Computed values

## Mn substituting for Co at the Σ9 (221)[11̄0] symmetric tilt grain boundary in fluorite CoSi₂, substituting for Co 0.2 Å from the boundary plane, one solute atom per 1.27 nm²
DFT (r2SCAN) results
remark: not checked against measurements; a lower, rearranged form isn't counted
bulk-to-segregation-site energy difference for the solute, substitutional in bulk CoSi₂ as reference (negative = exothermic segregation): -0.47 eV

## substitutional Ru on the Si site at the Si-terminated CoSi₂(111)/β-Si₃N₄(0001) coincidence interface, substituting on the most open Si site, one solute atom per 0.49 nm², matched at 4:1 surface cells, rotated by 0°, Si3N4 strained by -1.2% and -1.2%
DFT (r2SCAN) results
remark: not checked against measurements; an idealized interface, with no sites tried inside the Si3N4; depends on the coverage, as the cell is narrow
bulk-to-segregation-site energy difference for the solute, substitutional in bulk CoSi₂ as reference (negative = exothermic segregation): -0.44 eV

## Sb replacing Si at the CoSi₂(111)/graphene-bilayer coincidence interface (Si-terminated CoSi₂), one solute atom per 1.10 nm², matched at 3:7 surface cells, rotated by 10.9°, graphene strained by 0.1% and 0.1%
rev-vdW-DF2 results
remark: not checked against measurements; an idealized interface, with no sites tried inside the graphene
E_seg at the most stable segregation site, relative to a substitutional site in bulk CoSi₂ (negative if bound): -2.05 eV

## atom of chlorine in place of silicon at the coincidence boundary between Si-terminated (111) CoSi₂ and N-terminated (0001) TaN of the WC structure type, substituting on the most open Si site, one solute atom per 0.86 nm², matched at 7:12 surface cells, rotated by 10.9°, TaN strained by -2.2% and -2.2%
DFT (r2SCAN) results
remark: not checked against measurements; an idealized interface, with no sites tried inside the TaN; a lower structure may exist; the clean interface may be only metastable
bulk-to-segregation-site energy difference for the solute, substitutional in bulk CoSi₂ as reference (negative = exothermic segregation): -0.90 eV

## Ti substituting for Si at the coincidence interface of Si-terminated CoSi2(111) with Ti(0001), one solute atom per 0.86 nm², matched at 7:12 surface cells, rotated by 10.9°, Ti strained by -2.2% and -2.2%
RPBE results
remark: not checked against measurements; an idealized interface, with no sites tried inside the Ti; the partner has distorted; the interface was relaxed in a higher electronic state
E_seg at the most stable segregation site, relative to a substitutional site in bulk CoSi₂ (negative if bound): -0.30 eV

## substitutional S on the Co site at the coincidence-site interface of Si-terminated CoSi₂(111) and elemental Ru(0001), one solute atom per 0.86 nm², matched at 7:13 surface cells, rotated by 5.2°, Ru strained by 2% and 2%
DFT (PBEsol) results
remark: not checked against measurements; an idealized interface, with no sites tried inside the Ru
E_seg at the most stable segregation site, relative to a substitutional site in bulk CoSi₂ (negative if bound): -0.25 eV